Computed values

(103) ZrNi<sub>2</sub>Si<sub>2</sub> surface (I4/mmm) | RPBE | adsorption energy of whole H2 in RPBE -0.16 eV
(010) Fe<sub>5</sub>AlSi<sub>4</sub> surface (Cmmm) | RPBE | adsorption energy of whole H2 in RPBE -0.32 eV